DFT results

rev-vdW-DF2 gives orthorhombic SiS2 (Ibam) (-2.25% uniaxial strain along [010]) a strain energy of 0.251 meV atom⁻¹ and a stress along the uniaxial loading direction (positive for tension) of -0.115 GPa.
SCAN+rVV10 predicts that AuBe5-type ZrCu5 has a density of states within about 0.2 eV of the Fermi energy of 0.525 states/eV per atom.